diamond cubic Si (Fd-3m, cubic), In-O pair (In_Si–O_i), charge 0, spin 1/2, about Cs symmetry, nucleus: Si with 4 Si at 2.35 to 2.36 Å, 7.47 Å from the atom with the most spin / DFT-HSE06 (remark: the isotropic part lacks core polarization) / isotropic part of the ²⁹Si hyperfine tensor: -24.1 MHz / anisotropic HF interaction constant b for ²⁹Si (defined by A∥ = a + 2b): -3.65 MHz
beta-Si3N4 (P6_3/m, hexagonal), Al-C pair (Al_Si–C_N), charge +1, spin 1/2, on the N site with 3 Si at a mean 1.73 Å, about C1 symmetry, nucleus: Si with 3 N at 1.71 to 1.73 Å and 1 C at 1.93 Å, 1.93 Å from the atom with the most spin, the lower in isotropic coupling's size of 2 such / PBEsol on HSE06 geometries (remark: the isotropic part lacks core polarization) / isotropic part of the ²⁹Si hyperfine tensor: 4.00 MHz / anisotropic HF interaction constant b for ²⁹Si (defined by A∥ = a + 2b): -2.04 MHz
4H-SiC (P63mc), B on C's site next to interstitial O, 4H polytype, charge 0, spin 1/2, on the hexagonal site of C, about Cs symmetry, nucleus: Si with 1 O at 1.85 Å, 3 C at 1.86 to 1.91 Å and 1 B at 2.09 Å, 2.09 Å from the atom with the most spin / PBEsol on HSE06 geometries (remark: this charge is never the stable one; the isotropic part lacks core polarization) / isotropic part of the ²⁹Si hyperfine tensor: -57.4 MHz / anisotropic HF interaction constant b for ²⁹Si (defined by A∥ = a + 2b): -16.1 MHz
alpha-quartz SiO2 (P3_221, trigonal), N-N pair (N_O–N_O), charge -1, spin 1/2, about C1 symmetry, nucleus: Si with 3 O at 1.63 Å and 1 N at 1.67 Å, 1.67 Å from the atom with the most spin / DD-PBE0 on HSE06 geometries (remark: HSE06, which gave the structure, may spread the hole too far; the isotropic part lacks core polarization) / isotropic part of the ²⁹Si hyperfine tensor: 34.0 MHz / anisotropic HF interaction constant b for ²⁹Si (defined by A∥ = a + 2b): -1.66 MHz